{"compound": "CH3C(CH3)N* → CH3C(CH2)N* + H* on the Si-terminated CoSi2(111) surface", "method": "rev-vdW-DF2", "remark": "this method missed its lab check", "activation barrier from the adsorbed reactant [eV]": 1.45}
{"compound": "(0001) face of ruthenium with 25% of its hcp hollows filled by oxygen in a 2×2 superstructure", "system": "C atom (bonded to 3 H and N; one of 8 alike) of intact adsorbed Mo(NMe2)4, adsorbate coverage of 0.99 per nm²", "method": "RPBE ΔSCF on r²SCAN+rVV10 geometries", "remark": "not checked against measurements; partly dissociated, with a bond stretched by over 18%", "core-level C 1s binding-energy shift (relative to C bonded to 3 H and N in gaseous Mo(NMe2)4, after adding the adsorbate-free surface's work function) [eV]": -0.54}
{"compound": "pristine NiAl(110)", "system": "Cl atom (bonded to Al and 2 Ni of the surface) of reacted SiMeCl3 (split into CH3Cl2Si (on Ni) and Cl (on Al and Ni)), adsorbate coverage of 1.08 per nm²", "method": "RPBE ΔSCF on r²SCAN+rVV10 geometries", "remark": "its lab check passed, but had no case like this; other products may be lower", "core-level Cl 2p3/2 binding energy (from the Fermi level, calibrated to one measured line) [eV]": 198.92}
{"compound": "MnP-type NiSi(010)–O–MnP-type NiSi(010) junction with 3.5 O atoms per nm²", "system": "layers listed bottom to top, close-packed directions aligned", "method": "LAK + Landauer transport", "remark": "the same calculation in r2SCAN missed its lab check on sharp joins of pure metals; an idealized interface; a lower structure may exist", "specific resistance [fΩ m²]": 1.33, "mean electron reflection probability [%]": 42.4, "Landauer conductance per area [×10¹⁵ S/m²]": 0.3195}
{"compound": "Nb7P4", "space_group": "C2/m", "system": "r²SCAN geometry, b < c < a setting", "method": "r²SCAN+SOC", "product ρλ of resistivity and mean free path (constant mean free path, from the conductivity's mean over directions) [×10⁻¹⁶ Ω m²]": 21.9}
{"compound": "monoclinic P21/c Hf0.5Zr0.5O2", "system": "lattice-matched to the polar phase's (111) plane under 0% biaxial strain, own minimum-energy orientation, cation disorder from a single Hf16Zr16O64 SQS", "method": "LDA", "remark": "not checked against measurements; the monoclinic phase is strongly distorted", "energy relative to the polar Pca21 film [meV per formula unit]": 59.2}
{"compound": "one Cu atom on substrate-free monolayer 1H-MoS2 with a Mo-centred vacancy complex that includes all six S neighbours, three from each face", "method": "HSE06+rVV10 on r²SCAN+rVV10 geometries", "remark": "the same calculation in r2SCAN+rVV10 missed its lab check; the empty opening is metastable", "binding energy (at its deepest site, against the free atom, positive if bound) [eV]": 4.40, "energy relative to an adatom on the pristine sheet (at its deepest site) [eV]": -3.03}
{"compound": "a-InGaZnO (In:Ga:Zn = 1:1:4)", "system": "Zn atom (bonded to 4 O at 1.91 to 2.04 Å) (the lower in coupling of 2 such), defect-free, melt-quenched sample 3", "method": "r2SCAN", "remark": "such values missed their lab check; a learned potential made the glass", "quadrupole coupling C_Q of ⁶⁷Zn [MHz]": 14.4, "field-gradient asymmetry η": 0.88}
{"compound": "zinc-blende BAs", "system": "Ta atom occupying a B lattice site", "method": "HSE06", "zero phonon line (electron capture at charge +1) [eV]": 1.08}
{"compound": "LaF3 (0001) surface", "system": "ligand transfer F* + BCl3 → Cl* + BFCl2, which hands Cl to a top La atom (originally bonded to 9 F), in-plane supercell area: 1.33 nm2", "method": "RPBE//r²SCAN+rVV10", "remark": "r2SCAN+rVV10 missed its lab check on barriers", "activation barrier (from the adsorbed state) [eV]": 0.34, "transition-state energy (relative to the separated reactants) [eV]": 0.23, "reverse barrier (from the adsorbed products) [eV]": 0.48, "overall barrier (largest rise from any state to a later one, desorption included) [eV]": 0.34}
{"compound": "gaseous MoO2(NH2)2", "system": "name: diamidodioxomolybdenum", "method": "ωB97M-V//ωB97X-D3(BJ)", "change in the cation's energy on relaxing from the neutral's geometry [eV]": -0.25}
{"compound": "O at an interstitial site in amorphous In-Ga-Zn oxide (In:Ga:Zn = 5:1:3 at. ratio)", "system": "at a site where it rests at charge 0 as a peroxide ion, with O bonded to Ga at 2.03 Å, Zn at 2.14 Å, In at 2.37 Å, and O bonded to Zn at 2.13 Å, Zn at 2.21 Å, In at 2.31 Å", "method": "HISS", "remark": "a learned potential made the glass; not checked against measurements, and a related check on crystals missed; one site in one model", "transition level below conduction band (0/-2) [eV]": 1.02, "transition level above valence band (0/-2) [eV]": 2.03}
{"compound": "the gas-phase dissociative ionization e⁻ + Zn(SH) → Zn + SH⁺ + 2 e⁻", "method": "PBE0-D3(BJ)//ωB97X-D3(BJ)", "remark": "not checked against measurements", "thermochemical threshold energy at 0 K [eV]": 11.68}
{"compound": "(0001) face of 4H-SiC with a single hydrogen atom on every outermost silicon", "system": "aniline adsorbed, 0.98 nm² periodic slab model", "method": "ωB97M-V//r²SCAN+rVV10", "remark": "not checked against measurements; on the hexagonally stacked one of this polytype's two terraces", "molecular adsorption energy (negative if bound) [eV]": -0.57}
{"compound": "CoSn-type RhPb", "system": "r²SCAN geometry", "method": "r²SCAN+SOC + Boltzmann transport with a constant mean free path", "remark": "the same calculation in r2SCAN missed its lab check; so anisotropic that a polycrystal's value can lie far from the mean", "ordinary weak-field Hall coefficient at 295 K (negative if electron-like) (field along a) [×10⁻¹⁰ m³/C]": 0.106, "ordinary weak-field Hall coefficient at 295 K (negative if electron-like) (field along c) [×10⁻¹⁰ m³/C]": -26.7, "ordinary weak-field Hall coefficient at 295 K (negative if electron-like) (averaged over directions) [×10⁻¹⁰ m³/C]": -8.85}
{"compound": "amorphous TiO2 with 4.1×10¹⁴ OH/cm²", "system": "reaction O-H* + MoCp2H2 → O-MoH2(C5H5)* + CpH (MoCp2H2 = bis(cyclopentadienyl)dihydridomolybdenum), 10 Pa gas pressure, 1.46 nm² cell", "method": "transition-state theory on HSE06-D3(BJ)//r²SCAN+rVV10", "remark": "r2SCAN+rVV10 missed its lab check on sticking probabilities; a lower path may exist; one patch of a glass that a learned potential made; with estimated vibrations", "log10 of the net rate per site in s⁻¹, ignoring competing reactions (150 °C)": -7.8, "log10 of the net rate per site in s⁻¹, ignoring competing reactions (250 °C)": -3.7, "log10 of the net rate per site in s⁻¹, ignoring competing reactions (350 °C)": -2.4, "log10 of the net rate per site in s⁻¹, ignoring competing reactions (450 °C)": -2.2}
{"compound": "gas-phase dissociation Ru(allyl)Br → Ru(allyl) + Br", "method": "CCSD(T)//ωB97X-D3(BJ)", "remark": "not checked against measurements", "bond dissociation energy at 0 K [eV]": 3.61}
{"compound": "isolated neutral P–Rh atom pair", "system": "pair energy minus the sum of the isolated-atom energies, lowest state found", "method": "scalar-relativistic MP2", "remark": "not checked against measurements", "interaction energy (1.1 Å apart) [eV]": 57.69, "interaction energy (1.2 Å apart) [eV]": 33.58, "interaction energy (1.3 Å apart) [eV]": 18.30, "interaction energy (1.4 Å apart) [eV]": 8.724}
{"compound": "HF attack on Si(OH)3-OH in water with cleavage of the Si-O bond", "system": "1 further explicit water, etchant at 1 mol/L, associative path", "method": "r²SCAN-D4/SMD//B3LYP-D4", "remark": "this method missed its lab check", "Gibbs energy of the reactant complex relative to the separated reactants (25 °C) [kJ/mol]": 15.8, "Gibbs energy of the first transition state relative to the separated reactants (Si-F forms and 2 H transfers, 25 °C) [kJ/mol]": 70.6, "Gibbs energy of the intermediate relative to the separated reactants (adduct, 25 °C) [kJ/mol]": 16.7, "Gibbs energy of the second transition state relative to the separated reactants (Si-O breaks, 25 °C) [kJ/mol]": 18.3, "Gibbs energy of the product complex relative to the separated reactants (25 °C) [kJ/mol]": -13.2}
{"compound": "Co_4 cluster on monolayer WS2", "system": "no reaction with the surface", "method": "PBEsol", "remark": "the same calculation in r2SCAN+rVV10 missed its lab check", "energy of the heaped or upright form less the flat-lying form [eV]": -0.31}
{"compound": "a-InGaZnO4 surface, OH coverage 6.9 nm⁻²", "system": "reaction O-Sn(NMe2)3* + H2O → O-Sn(NMe2)2(OH)* + HNMe2 (co-reactant's ligand exchange; following O-H* + Sn(NMe2)4 → O-Sn(NMe2)3* + HNMe2; the grafted Sn is bonded to two O of the surface), 1.16 nm² simulation cell", "method": "RPBE//r²SCAN+rVV10", "remark": "not checked against measurements; one patch of a glass that a learned potential made", "adsorption energy before reaction (negative if bound) [eV]": -0.38, "reaction energy (from the separated reactants to the separated products) [eV]": -0.76, "reaction energy (from the separated reactants to the separated products, at the best site found) [eV]": -0.65, "reaction energy (from the separated reactants to the adsorbed products, before desorption) [eV]": -0.74, "desorption energy of the gaseous product [eV]": -0.02}
{"compound": "NF3 adsorbed on AlN(0001) with NH2 on 3/4 of the top Al atoms and NH3 on the remaining 1/4", "system": "coverage 1.00 × 10¹⁴ cm⁻², molecular state", "method": "HSE06-D3//r²SCAN+rVV10", "remark": "not checked against measurements; the slab has an unscreened polarization field", "adsorption energy (negative if bound) [eV]": -0.13}
{"compound": "Al3Zr", "space_group": "I4/mmm", "system": "D0_23 structure", "method": "r2SCAN", "remark": "not checked against measurements", "Schottky defect formation energy per formula unit (defects far apart) [eV]": 6.30, "antisite pair formation energy (defects far apart) [eV]": 3.74, "Al Frenkel pair formation energy (defects far apart) [eV]": 3.82, "Zr Frenkel pair formation energy (defects far apart) [eV]": 5.33}
{"compound": "individual aluminum atom on otherwise adsorbate-free W2N(001) with a tetragonal β-Mo2N-type lattice", "system": "no reaction with the surface", "method": "RPBE", "remark": "the same calculation in r2SCAN+rVV10 missed its lab check; the surface is metastable, as it has a lower form", "binding energy against the free atom (positive if bound) [eV]": 3.63}
{"compound": "chlorine-covered silicon (001) 2×1 surface", "system": "reaction Ge2H6(g) + Cl* → GeH3* + GeH3Cl(g) (exchange with a surface group; the two bonds swap partners) at a surface Ge atom next to Si, 2.36 nm² simulation cell", "method": "r²SCAN+rVV10", "remark": "not checked against measurements; includes a rearrangement after desorption", "desorption energy of the gaseous product [eV]": -0.08}
{"compound": "the gas-phase reaction Cu(acac)(NMe3) → Cu(acac) + NMe3", "system": "acac: acetylacetonato", "method": "a collision-limit estimate on ωB97M(2)//PBE0-D3(BJ)", "remark": "not checked against measurements", "log10 of an upper bound on the high-pressure rate constant in s⁻¹ (200 °C)": 3.2, "log10 of an upper bound on the high-pressure rate constant in s⁻¹ (300 °C)": 5.8, "log10 of an upper bound on the high-pressure rate constant in s⁻¹ (400 °C)": 7.7}
{"compound": "gas-phase reaction MoO2Br2 + H2O2 → MoO2(OOH)Br + HBr", "method": "CCSD(T)//ωB97X-D3(BJ)", "remark": "the same calculation in ωB97M-V missed its lab check on activation energies; its basis overbinds saddles with such heavy atoms, so the barrier is probably too low", "activation enthalpy at 298 K (from separated reactants, singlet path) [kJ/mol]": 38.0}
{"compound": "decomposition of chemisorbed or physisorbed Al(CH3)Cl2 to surface-bound Al(CH3)Cl and Cl on Al/Ir-terminated IrAl(110)", "method": "r²SCAN+rVV10//rev-vdW-DF2", "remark": "this method puts whole depositions too far uphill", "reaction energy (each species adsorbed separately) [eV]": 0.03}
{"compound": "the gas-phase reaction MoCl5(NEt2) → MoCl5 + NEt2", "method": "PBE0-D3(BJ)", "Mo-N distance to the leaving ligand in the reactant [Å]": 1.928, "total Wiberg-Mayer bond order to the leaving ligand": 1.15, "relaxed force constant of the bond that breaks [N/m]": 325, "Bader charge on the leaving ligand in the reactant [e]": -0.03, "electronic dissociation energy to unrelaxed fragments [kJ/mol]": 264}
{"compound": "gas-phase dissociation Ni(OH)(acac)⁺ → Ni(acac)⁺ + OH", "system": "acac: acetylacetonato", "method": "ωB97M-V//ωB97X-D3(BJ)", "remark": "not checked against measurements; a ground state's spin is unsure; spin-contaminated", "dissociation energy at 0 K [eV]": 2.29}
{"compound": "amorphous In-Ga-O with In:Ga = 3:1", "system": "Ga atom (bonded to 4 O; 2.90 Å from the defect) at an O vacancy holding one H (charge -1; as H on metal; the missing O was bonded to 1 In and 2 Ga; nearest metals Ga at 1.8 Å, In at 2.0 Å, Ga at 2.7 Å, Ga at 3.0 Å and Ga at 3.5 Å)", "method": "r2SCAN", "remark": "such values missed their lab check; a learned potential made the glass; it may ionize in a larger cell; metals trap two of the electrons, and in HSE06 such forms are almost never as stable as charge +1; the sign means little, as η is near 1", "quadrupole coupling C_Q of ⁷¹Ga [MHz]": -10.8, "field-gradient asymmetry η": 0.94}
{"compound": "wurtzite GaN", "space_group": "P63mc", "system": "F on N's site next to Sn on Ga's site, charge +1", "method": "r2SCAN", "remark": "such values missed their lab check, which had only other elements", "initial-state Ga 2p binding-energy shift from the perfect crystal (one atom 2.2 Å from the defect's centre) [eV]": 1.05, "initial-state Ga 2p binding-energy shift from the perfect crystal (one atom 2.3 Å from the defect's centre, the lower in value of 2 sorts there) [eV]": 1.00, "initial-state Ga 2p binding-energy shift from the perfect crystal (one atom 2.3 Å from the defect's centre, the higher in value of 2 sorts there) [eV]": 1.07, "initial-state Ga 2p binding-energy shift from the perfect crystal (one atom 3.2 Å from the defect's centre) [eV]": 0.45, "initial-state Ga 2p binding-energy shift from the perfect crystal (mean over 3 atoms 4.0 Å from the defect's centre) [eV]": 0.35}